Simulation summary

We ran r²SCAN on an O atom (bonded to 3 Zn; to 4 Zn without the defect; 3.80 Å from the defect) at an O vacancy (charge 0; the missing O was bonded to 4 Zn; nearest metals Zn at 1.5 Å, Zn at 1.8 Å, Zn at 1.9 Å, Zn at 2.5 Å and Zn at 3.3 Å) in amorphous gallium zinc oxide with an atomic Ga:Zn ratio of 1:5 (remark: not checked against measurements; a learned potential made the glass; with the core hole its sign may differ) and found that its initial-state O 1s binding-energy shift (relative to its element's mean in the defect-free film) is -0.67 eV and its initial-state O 1s binding-energy shift (relative to the same atom without the defect) is -0.26 eV.
When an O atom (bonded to 2 In and 2 Zn; 2.78 Å from the defect) at an O vacancy (charge +2; the missing O was bonded to 2 In and 2 Zn; nearest metals In at 2.4 Å, Zn at 2.5 Å, Zn at 2.7 Å, In at 2.8 Å and Zn at 2.9 Å) in amorphous In-Zn oxide (In:Zn = 1:2) is calculated with r²SCAN (remark: not checked against measurements; a learned potential made the glass; includes a lasting rearrangement of the glass; without the cell's charged background, about 0.2 eV higher per unit of positive charge; with the core hole its sign may differ), the initial-state O 1s binding-energy shift (relative to its element's mean in the defect-free film) is 0.93 eV and the initial-state O 1s binding-energy shift (relative to the same atom without the defect) is 0.59 eV.
When an O atom (bonded to 3 Ga; 2.90 Å from the defect) at interstitial H (charge -1; as a hydroxyl; nearest metals Zn at 2.3 Å, Ga at 2.3 Å, Ga at 2.4 Å, Ga at 2.7 Å and Ga at 3.0 Å) in amorphous gallium zinc oxide with an atomic Ga:Zn ratio of 5:1 is calculated with r²SCAN (remark: not checked against measurements; a learned potential made the glass; metals trap two of the electrons; includes a lasting rearrangement of the glass; without the cell's charged background, about 0.2 eV higher per unit of positive charge; with the core hole its sign may differ), the initial-state O 1s binding-energy shift (relative to its element's mean in the defect-free film) is 0.57 eV and the initial-state O 1s binding-energy shift (relative to the same atom without the defect) is -0.09 eV.
When an O atom (bonded to 1 In, 2 Ga and 1 Zn; 2.91 Å from the defect) at an O vacancy holding one H (charge -1; as H on metal; the missing O was bonded to 1 In and 2 Ga; nearest metals Ga at 1.9 Å, In at 2.0 Å, Ga at 2.5 Å, Zn at 2.7 Å and In at 3.1 Å) in a-InGaZnO (In:Ga:Zn = 1:2:1) is calculated with r²SCAN (remark: not checked against measurements; a learned potential made the glass; metals trap two of the electrons, and in HSE06 such forms are almost never as stable as charge +1; includes a lasting rearrangement of the glass; without the cell's charged background, about 0.2 eV higher per unit of positive charge; with the core hole its sign may differ), the initial-state O 1s binding-energy shift (relative to its element's mean in the defect-free film) is 0.43 eV and the initial-state O 1s binding-energy shift (relative to the same atom without the defect) is -0.10 eV.
We ran r²SCAN on an O atom (bonded to 3 In and 1 Ga; 3.22 Å from the defect) at an O vacancy (charge 0; the missing O was bonded to 2 In and 2 Ga; nearest metals In at 1.8 Å, Ga at 1.8 Å, In at 2.1 Å, Ga at 2.3 Å and Ga at 3.7 Å) in amorphous indium gallium oxide with an atomic In:Ga ratio of 2:1 (remark: not checked against measurements; a learned potential made the glass; with the core hole its sign may differ) and found that its initial-state O 1s binding-energy shift (relative to its element's mean in the defect-free film) is 0.39 eV and its initial-state O 1s binding-energy shift (relative to the same atom without the defect) is 0.27 eV.
When an O atom (of a hydroxyl; neighbours Zn at 1.97 Å (which has 4 O), Zn at 2.06 Å (4 O), Ga at 2.10 Å (5 O); H at 0.984 Å; 0.98 Å from the defect) at interstitial H (charge +1; as a hydroxyl; nearest metals Zn at 2.3 Å, Zn at 2.5 Å, Ga at 2.7 Å, Ga at 3.0 Å and In at 3.0 Å) in a-InGaZnO₄ (cooling rate 270 K/ps) is calculated with r²SCAN (remark: not checked against measurements; a learned potential made the glass; without the cell's charged background, about 0.2 eV higher per unit of positive charge; with the core hole its sign may differ), the initial-state O 1s binding-energy shift (relative to its element's mean in the defect-free film) is 0.87 eV and the initial-state O 1s binding-energy shift (relative to the same atom without the defect) is 1.54 eV.
We ran r²SCAN on an O atom (bonded to 1 Ga and 2 Zn; 2.97 Å from the defect) at an O vacancy holding one H (charge +1; as H on metal; the missing O was bonded to 1 Ga and 2 Zn; nearest metals Ga at 1.7 Å, Zn at 1.9 Å, Zn at 3.3 Å, Zn at 3.3 Å and Ga at 3.3 Å) in amorphous gallium zinc oxide with an atomic Ga:Zn ratio of 1:2 (remark: not checked against measurements; a learned potential made the glass; without the cell's charged background, about 0.2 eV higher per unit of positive charge; with the core hole its sign may differ) and found that its initial-state O 1s binding-energy shift (relative to its element's mean in the defect-free film) is -0.61 eV and its initial-state O 1s binding-energy shift (relative to the same atom without the defect) is -0.05 eV.
We ran r²SCAN on an O atom (bonded to 1 In and 2 Zn; 2.87 Å from the defect) at interstitial H (charge +1; as a hydroxyl; nearest metals Zn at 2.3 Å, Ga at 2.5 Å, Zn at 2.5 Å, In at 2.7 Å and Ga at 2.9 Å) in a-InGaZnO (In:Ga:Zn = 2:1:2) (remark: not checked against measurements; a learned potential made the glass; without the cell's charged background, about 0.2 eV higher per unit of positive charge; with the core hole its sign may differ) and found that its initial-state O 1s binding-energy shift (relative to its element's mean in the defect-free film) is -0.25 eV and its initial-state O 1s binding-energy shift (relative to the same atom without the defect) is 0.01 eV.